First-principles data

AuSbTeO6 (C2) / r2SCAN / density: 6.60 g/cm³ / energy above competing phases: 64 meV/atom / cohesive energy: 3.72 eV/atom
Bi2Ni5Co4S8 (C2/m) / r2SCAN+rVV10 / density: 7.08 g/cm³ / energy above competing phases: 82 meV/atom / cohesive energy: 4.27 eV/atom / states at Fermi level: 0.35 per eV per atom
NaZn3GaS5 (P213) / r2SCAN+rVV10 / bulk modulus: 58 GPa
zircon-type hafnium silicate, element: O / r2SCAN / mean screening shift of O 1s: 2.33 eV